compound & case & functional & mean Si–Si distance (defect Si to 3 neighbours) [Å] \\
\hline
β-Si$_3$N$_4$ & Si interstitial ($\mathrm{Si_{i}}$), defect charge -3, point group C3h & RPBE at r2SCAN's lattice & 2.351 \\